First-principles data

Calculations on La₂Cd₂Ge (space group No. 63) (-0.75% uniaxial strain along [100]) with DFT-r2SCAN yield a volume of 28.3 Å³ per atom.